Computed values

HgZnSeTe (P3m1), neutral Se vacancy, 36-atom cell, from the pure elements
functional: DFT (r2SCAN)
formation energy: 2.02 eV